DFT results

hexagonal Y4SnN2S (P-6m2)
functional: DFT-PBEsol
intrinsic resistivity at 300 K: 25.6 μΩ·cm

trigonal IrAl3 (P-3m1)
functional: DFT-PBEsol
intrinsic resistivity at 300 K: 11.3 μΩ·cm